DFT results

orthorhombic Bi2 F4 S1 (space group Cmcm)
functional: r²SCAN+rVV10
density: 7.90 g/cm³
energy above competing phases: 64 meV/atom
cohesive energy: 3.75 eV/atom

hexagonal Nb3 O6 Sc1 (space group P6₃22)
functional: HSEsol
volume: 12 Å³ per atom

spinel Ge₂SiN₄
functional: DFT-r2SCAN
density: 5.81 g/cm³
energy above competing phases: 198 meV/atom
cohesive energy: 4.82 eV/atom

orthorhombic Dy1 N1 O4 (100) (space group Aem2)
functional: band alignment in G0W0 (on r²SCAN's bands)
remark: 4f levels left out
ionisation energy by G0W0: 9.65 eV
electron affinity by G0W0 at the most stable face: 3.72 eV